Simulation summary

crystal & space group & system & theory & remark & result \\
\hline
amorphous phase of Si$_{4}$O$_{5}$N$_{2}$ & - & reaction Si-O + HF → Si-F + H-O of one molecule with one Si-O bond, single site chosen for a low-energy transition state: bond length 1.64 Å, Si under attack with 3 O and 1 N neighbors, departing O with 2 Si neighbors and a bond angle of 125° & r2SCAN on r2SCAN+rVV10 geometries & the same calculation in r2SCAN+rVV10 missed its lab check on reaction energies; a learned potential made the glass; the attacked bond doesn't fully break & overall reaction energy from the free gas molecule and guest-free glass to the product (negative if downhill) -0.32 eV \\
safflorite (CoAs$_{2}$) & Pnnm & DFT-r2SCAN optimised structure, c$_{0}$ < a$_{0}$ < b$_{0}$ & LAK & - & v$_{F}$ (Fermi-surface average) 5.00 ×10⁵ m/s \\
amorphous SiO$_{2}$ with 4.1×10¹⁴ OH/cm² & - & inhibitor layer of 1-hexyne (bound by BuCCH + H* → C6H11*), surface cell area 1.45 nm² & ωB97M-V//r2SCAN+rVV10 & r2SCAN+rVV10 missed its lab check on layers' densities and losses; one patch of a glass that a learned potential made; the slab has a lower form; this layer may not form & reaction energy per added molecule from 0 to 0.7 per nm² -1.85 eV; reaction energy per added molecule from 0.7 to 1.4 per nm² -1.54 eV; reaction energy per added molecule from 1.4 to 2.1 per nm² -1.76 eV; reaction energy per added molecule from 2.1 to 2.8 per nm² -1.60 eV; reaction energy per added molecule from 2.8 to 3.4 per nm² -1.55 eV; reaction energy per added molecule from 3.4 to 4.1 per nm² -1.08 eV \\
Zn + Sr system (two neutral atoms in free space) & - & lowest electronic state found, classical scattering, repulsive part of the potential, vs. center-of-mass energy & scalar-relativistic ωB97M-V & not checked against measurements & MTCS at 100 eV 4.11 Å²; MTCS at 300 eV 2.49 Å²; MTCS at 1000 eV 1.39 Å²; MTCS at 3000 eV 0.730 Å² \\
vacancy-compensated Y-doped Pca2₁ ZrO$_{2}$, Y on 6.25% of cation sites and vacancies on 1.56% of O sites & - & (001) film, +1% biaxial strain, one Zr$_{30}$Y$_{2}$O$_{63}$ SQS, lowest-barrier unconstrained switching path found, 32 f.u. & r2SCAN+rVV10 & - & cell volume per cation at the saddle point 34.93 Å^3; computed band-gap energy (at the transition state) 4.03 eV \\
Zn-Si co-doped wurtzite Al$_{0.67}$Sc$_{0.33}$N with 2.08% Zn and 2.08% Si on the cation sites & - & 0 GPa, Al$_{30}$Sc$_{16}$SiZnN$_{48}$ quasirandom supercell, single configuration & r2SCAN+rVV10 & - & effective coordination number of aluminum 4.0; average first-shell bond length of Al 1.905 angstrom; effective coordination number of scandium 4.0; average first-shell bond length of Sc 2.073 angstrom; effective coordination number of zinc 3.9; average first-shell bond length of Zn 2.038 angstrom \\
rutile TiO$_{2}$ with 2 Ti replaced by Ga and 1 oxygen vacancy in a supercell of 8 formula units & - & 0% biaxially strained (110) film, most favorable arrangement found, P1 structure, a ≤ b in the ideal rutile setting, single-domain fixed-strain response at 0 K & PBEsol & the same calculation in r2SCAN+rVV10 missed its lab check; functionals disagree on whether it's polar; for one orientation of the dopants; the cell is polar, so this may be a frozen ferroelectric's response; undoped rutile TiO2 comes out much too soft & ΔD/(ε$_{0}$ ΔE) normal to the film between E = ±1 MV/cm 102; electric-field-induced polarisation at 1 MV/cm along the stiffer of the two film-normal directions 7.18 μC/cm²; stored energy density U (E = 1 MV/cm, out of plane, stiffer polarity) 3.34 J/cm³ \\
amorphous phase of Al$_{2}$O$_{3}$ & - & reaction Al-O + H2O → Al-OH + H-O of one molecule with one Al-O bond, single typical site: bond length 1.79 Å, Al under attack with 4 O neighbors, departing O with 3 Al neighbors and angles to the bond of 125° and 134° & transition-state theory on r2SCAN+rVV10 & not checked against measurements; a learned potential made the glass; other bonds change too; the search is unsure in glasses with a metal; the attacked bond doesn't fully break; no tunnelling or back reaction & log₁₀ k$_{eff}$ (effective rate per bond in s⁻¹, equilibrium with 1 bar gas, 400 °C) -12.6; log₁₀ k$_{eff}$ (effective rate per bond in s⁻¹, equilibrium with 1 bar gas, 900 °C) -5.3 \\
amorphous In-Ga-Zn oxide (In:Ga:Zn = 2:1:1) & - & O atom (bonded to 3 In and 1 Ga; 3.30 Å from the defect) at interstitial H (charge -1; as a hydroxyl; nearest metals Ga at 2.5 Å, Ga at 2.6 Å, In at 2.7 Å, In at 2.7 Å and In at 2.8 Å) & r2SCAN & not checked against measurements; a learned potential made the glass; metals trap two of the electrons, and in HSE06 such forms are almost never as stable as charge +1; includes a lasting rearrangement of the glass; without the cell's charged background, about 0.2 eV higher per unit of positive charge; with the core hole its sign may differ & initial-state contribution to the O 1s binding energy shift from the average over O atoms in the defect-free film 0.71 eV; initial-state O 1s core-level binding energy shift relative to the same atom in the defect-free structure 0.11 eV \\
isolated Cu atom dissolved in a-SiOₓ of composition x = 1.5 & - & cell average, taking the minimum-energy configuration from each cell & PBEsol on r2SCAN geometries & not checked against measurements; the glass is a bond-switching model & donor level (+/0) above E$_{v}$ 1.45 eV; acceptor level (0/−) above E$_{v}$ 1.64 eV \\
AlN & - & Si$_\text{N}$, 1E20 defects/cc, defect charge -1, free-carrier scattering off & HSE06 (partly with r2SCAN force constants) + T-matrix and Boltzmann transport & the same calculation in r2SCAN missed its lab check on dopants that give free carriers; the defect's scattering is probably a little low; the change in the bonds probably reaches beyond the atoms calculated & κ$_{L}$ (⊥ c, 300 K) 143 W/m·K; lattice thermal conductivity along the c axis at 300 K 141 W/m·K \\
single Cu adatom on 4H-SiC(0001), with one H on each top Si atom & - & - & transition-state theory on rev-vdW-DF2 with r2SCAN+rVV10's prefactor & the same calculation in r2SCAN+rVV10 missed its lab check on barriers; only a scale, as the barrier is under 3 kT & hop frequency per pathway in the easiest direction at 25 °C 3.2e+11 s⁻¹; hop frequency per pathway in the easiest direction at 100 °C 4.3e+11 s⁻¹; hop frequency per pathway in the easiest direction at 250 °C 6e+11 s⁻¹; hop frequency per pathway in the easiest direction at 400 °C 7.2e+11 s⁻¹ \\
amorphous HfO$_{2}$ with 6.7×10¹⁴ OH/cm² & - & reaction O-H* + Hf(NMe2)4 → O-Hf(NMe2)3* + HNMe2 (Hf(NMe2)4 = tetrakis(dimethylamido)hafnium) at a full inhibitor layer of benzenethiol (bound by PhSH + OH* → C6H5S* + H2O; 4.2 per nm²), 1.19 nm² periodic slab, gas held at 10 Pa & transition-state theory on optB88-vdW//r2SCAN+rVV10 & not checked against measurements; from a constrained structure, not a true saddle; one patch of a glass that a learned potential made; with estimated vibrations & base-10 logarithm of the unimolecular rate constant from the adsorbed state in s⁻¹ at 250 °C -19.3 \\
low-density a-InGaZnO$_{4}$ model with ρ = 4.75 g·cm⁻³ & - & Zn atom (bonded to 5 O; 2.47 Å from the defect) at interstitial H (charge -1; as a hydroxyl; nearest metals Ga at 2.5 Å, Zn at 2.5 Å, Ga at 2.9 Å, Zn at 2.9 Å and Zn at 3.2 Å) & r2SCAN & not checked against measurements; a learned potential made the glass; metals trap two of the electrons, and in HSE06 such forms are almost never as stable as charge +1; includes a lasting rearrangement of the glass; without the cell's charged background, about 0.2 eV higher per unit of positive charge; with the core hole its sign may differ & initial-state contribution to the Zn 1s binding energy shift from the average over Zn atoms in the defect-free film -0.50 eV; initial-state Zn 1s core-level binding energy shift relative to the same atom in the defect-free structure -0.07 eV \\
orthorhombic Pt$_{2}$W & Immm & relaxed using the r2SCAN functional, a the shortest axis and c the longest & PBEsol & - & ballistic conductance per unit area across the (111) plane 1.04 ×10¹⁵ S/m² \\
the aqueous oxidation of the Si-Si bond of SiH(OH)-SiH2 in the ring SiH(OH)(SiH2)4 (a cluster model of amorphous silicon) by H2O2 & - & 3 further explicit waters, etchant at 1 mol/L, multistep oxidation & ωB97M-V/SMD//B3LYP-D4 & this method missed its lab check & gas-phase electronic contribution to ΔG‡ at 25 °C 4.0 kJ/mol; continuum solvation term of the activation Gibbs energy ΔG‡ at 25 °C 28.2 kJ/mol; ΔZPE term of the free-energy barrier ΔG‡ at 25 °C 1.1 kJ/mol; thermal enthalpy contribution to ΔG‡ at 25 °C -0.5 kJ/mol; -TΔS term in the Gibbs free energy barrier at 25 °C 54.3 kJ/mol \\
Si$_{2}$N$_{2}$O layer on Si(001) & - & Si dangling bond (backed by three Si, a centre of the Pb family) near the interface, 0.8 Å into the Si from interface 1, total charge -1, reaction: Si-H + H in a bond of the channel → bare Si + H2 & r2SCAN & one path at one site in one model; the bonds that change differ from those named; the same calculation in HSE06 missed its lab check & energy of the initial state relative to the neutral dangling bond alone, H2 in the gas and an electron at the conduction edge of Si 0.24 eV; energy of the transition state relative to the neutral dangling bond alone, H2 in the gas and an electron at the conduction edge of Si 1.27 eV; energy of the final state relative to the neutral dangling bond alone, H2 in the gas and an electron at the conduction edge of Si 1.04 eV \\
clean Ir(111) & - & reaction Ru(EtCp)2 → C14H17Ru* + H* (dissociative adsorption), 1.02 nm² supercell & RPBE//r2SCAN+rVV10 & r2SCAN+rVV10 missed its lab check on barriers; a lower path may exist; other bonds change too & ΔE‡ (from the start of the path) 0.91 eV; apparent activation energy (TS relative to the separated reactants) 2.02 eV; activation energy of the reverse reaction 0.50 eV; ΔE‡_overall, largest rise from any state to a subsequent one 2.02 eV \\
cubic Si & Fd$\bar{3}$m & pure shear stress on the (110) plane in the [001] direction & HSE06 on r2SCAN geometries & the same calculation in r2SCAN missed its lab check & theoretical strength in shear τ$_{th}$ (estimated at the strain of the r²SCAN stress peak) 19.3 GPa \\
gaseous C6HF4 (SMILES Fc1[c]cc(F)c(F)c1F) & - & - & ωB97M-V//ωB97X-D3(BJ) & not checked against measurements & EA (adiabatic) 2.53 eV \\
substrate-free brookite-type TiO$_{2}$ film ((100) orientation, 5 cation layers) & - & orientation given in the axes of a 9.2 × 5.4 × 5.1 Å cell, both faces clean & r2SCAN on r2SCAN+rVV10 geometries & not checked against measurements & γ$_{surf}$ (mean of both faces) 1.18 J m-2; unsigned vacuum potential jump ΔV$_{vac}$ between opposite faces 0.17 eV \\
H$_{2}$S adsorbate on a clean MgO(100) substrate & - & coverage 0.71 per nm², reacted: split into SH (on Mg) and H (on O), 1 S-H bond opened & r2SCAN+rVV10 & not checked against measurements; other products may be lower & reactive chemisorption energy, gas-phase reference (negative = exothermic) -0.65 eV \\
gaseous CuH(dmap)⁺ & - & singlet, rearranged, cation of: (1-dimethylamino-2-propoxo)hydridocopper & ωB97X-D3(BJ) & - & shortest d(Cu–H) 2.820 angstrom; copper–oxygen distance 2.062 angstrom; copper–nitrogen distance 2.019 angstrom \\
free-standing (111) slab of polar orthorhombic (Pca21) ZrO$_{2}$ with 2 cation layers & - & uncapped film with its in-plane lattice relaxed, polar direction c, areas of the unrelaxed cut, sides named by that cut's polarization & r2SCAN on r2SCAN+rVV10 geometries & not checked against measurements & parent-crystal ΔE vs. bulk monoclinic (P21/c) 50.0 meV per cation \\